[r2SCAN meta-GGA] ZrAu2 intermetallic (I4/mmm, tetragonal), (101) surface plane, terminated by Zr over Au: work function φ = 3.41 eV
[r2SCAN meta-GGA] ZrCu2Zn intermetallic (Fm-3m, cubic), (100) surface plane, terminated by ZrZn over 2 Cu: work function φ = 3.81 eV